S2 Sc3 Si1 in Immm, neutral Si_S center, 30-atom supercell, referenced to the pure elements by PBEsol -> formation energy 2.92 eV
Mo3 Nb1 S2 Se6 in P3m1, neutral V_S center (site 1 of 2), 36-atom supercell, referenced to the pure elements by HSE06 (remark: doubtful: it includes the strain energy of another functional's geometry) -> formation energy 3.34 eV
ZrPd3Ge3Si in Pm, neutral Si-on-Ge antisite (next to 4 Ge, 5 Pd and 1 Zr), 32-atom cell, from the pure elements by PBEsol -> formation energy -0.16 eV
Cu3 Pt2 in P4_2/m, neutral V_Cu center (next to 6 Cu and 6 Pt), 40-atom simulation cell, Cu-rich chemical potentials by PBEsol -> formation energy 1.59 eV
Ca1 La1 N4 in C2, neutral H_i center, 24-atom supercell, referenced to the pure elements by r2SCAN -> formation energy 0.66 eV
Ag1 C1 La2 Ru1 in P4/mmm, neutral La_i center, 30-atom supercell, referenced to the pure elements by r2SCAN -> formation energy 4.15 eV
Sc3Co2In4 in P-6, neutral Co-on-Sc antisite, 27-atom cell, from the pure elements by SevenNet-0 (machine-learned potential) -> formation energy 2.30 eV
Ge1 Si13 in Imm2, neutral V_Si center (site 6 of 7), 70-atom simulation cell, Ge-rich chemical potentials by HSE06 (remark: doubtful: it includes the strain energy of another functional's geometry) -> formation energy 3.88 eV
Heusler LiNi2Ge in Fm-3m, neutral V_Ge center, 32-atom supercell, referenced to the pure elements by r2SCAN -> formation energy 3.38 eV
Fe6 Ge6 Zr1 in P6/mmm, neutral Fe_Ge center (site 2 of 3), 39-atom supercell, referenced to the pure elements by r2SCAN (remark: not the ground state; doubtful: it includes the strain energy of another functional's geometry) -> formation energy 0.37 eV
Ag2 F6 Pd1 in P-31m, neutral V_F center, 27-atom supercell, referenced to the pure elements by SCAN (remark: doubtful: it includes the strain energy of another functional's geometry) -> formation energy 2.90 eV
Sc4RhNi2 in R-3m, neutral Ni interstitial, 28-atom cell, from the pure elements by WC (remark: doubtful: it includes the strain energy of another functional's geometry) -> formation energy -1.28 eV
Fe1 La2 O6 Pd1 in R-3, neutral V_La center, 30-atom supercell, referenced to the pure elements by r2SCAN+rVV10 (remark: not the ground state) -> formation energy 9.22 eV
In1 Sn3 Te4 in P4/mmm, neutral V_In center, 32-atom supercell, referenced to the pure elements by rev-vdW-DF2 (remark: doubtful: it includes the strain energy of another functional's geometry) -> formation energy 0.47 eV
C3 Ge7 Si2 in Cm, neutral V_Si center (site 2 of 2), 36-atom supercell, referenced to the pure elements by HSE06 (remark: doubtful: it includes the strain energy of another functional's geometry) -> formation energy 1.80 eV
Mo1 Ni3 in P6_3/mmc, neutral V_Mo center, 24-atom simulation cell, Ni-rich chemical potentials by PET-OMat-S (machine-learned potential) -> formation energy 0.64 eV
In7P6Sb in P1, neutral Sb interstitial, 28-atom cell, from the pure elements by MACE-MPA-0 (machine-learned potential) -> formation energy 2.79 eV
LaSc3O6 in R3, neutral Sc vacancy (site 1 of 3), 40-atom cell, from the pure elements by r2SCAN -> formation energy 13.90 eV
WRh3 in C2/m, neutral N interstitial, 32-atom cell, Rh-rich by r2SCAN -> formation energy 1.14 eV
CaPt3Si in I4mm, neutral Si vacancy, 25-atom cell, from the pure elements by PBEsol -> formation energy 3.79 eV
Cl6 Cs1 Li1 Te1 in P312, neutral Cl_i center, 27-atom supercell, referenced to the pure elements by PBEsol (remark: doubtful: the cell, or its vacuum, may be too small for this result) -> formation energy 0.65 eV
N6 Nb4 V1 Zr1 in R3, neutral Nb_Zr center, 48-atom supercell, referenced to the pure elements by r2SCAN+SOC (remark: doubtful: it includes the strain energy of another functional's geometry) -> formation energy 1.01 eV
Br4 Rb1 S1 Ta1 in C2, neutral O_i center, 28-atom supercell, referenced to the pure elements by MACE-MPA-0 (machine-learned potential) (remark: doubtful: it includes the strain energy of another functional's geometry) -> formation energy -1.15 eV
Te3As4 in C2/m, neutral As vacancy (site 3 of 4), 42-atom cell, As-rich by PBEsol+D3 (remark: doubtful: it includes the strain energy of another functional's geometry) -> formation energy 1.88 eV